First-principles data

## KBeBO3 (C2/m)
r2SCAN meta-GGA results
energy of formation: -2.60 eV/atom

## RbZr3C2O2 (P3m1)
DFT (PBEsol) results
energy of formation: -1.76 eV/atom

## LiIO2F2 (Imma)
r2SCAN+rVV10 results
energy of formation: -1.53 eV/atom

## La3Si2O8Cl (C2/c)
r2SCAN meta-GGA results
energy of formation: -3.50 eV/atom

## MgMoTe2Br2 (P3m1)
rev-vdW-DF2 results
energy of formation: -0.86 eV/atom

## K2Pd3Se4 (Fddd)
r2SCAN meta-GGA results
energy of formation: -0.81 eV/atom

## Mg2B24C (P-4n2)
r2SCAN meta-GGA results
energy of formation: -0.16 eV/atom

## Mg2IrH3 (I-42m)
DFT (PBEsol) results
energy of formation: -0.37 eV/atom

## Ba2HfSbO6 (R3m)
r2SCAN meta-GGA results
energy of formation: -2.92 eV/atom

## NaBiS2 (C2/c)
r2SCAN meta-GGA results
energy of formation: -0.86 eV/atom

## LaRuGeSi2 (I4mm)
r2SCAN meta-GGA results
energy of formation: -0.72 eV/atom

## MoTe4Br (P-1)
r2SCAN+rVV10 results
energy of formation: -0.28 eV/atom

## SrMg2Ge2O7 (Cmcm)
r2SCAN meta-GGA results
energy of formation: -2.50 eV/atom

## PbO (P63/mmc)
r2SCAN meta-GGA results
energy of formation: -0.90 eV/atom
observed: PbO (litharge, P4/nmm): formation enthalpy -219.4 kJ/mol, or -1.137 eV/atom (298.15 K)

## Sr3NbON3 (R3m)
r2SCAN+rVV10 results
energy of formation: -1.62 eV/atom

## Si3H6S (P1)
r2SCAN+rVV10 results
energy of formation: -0.07 eV/atom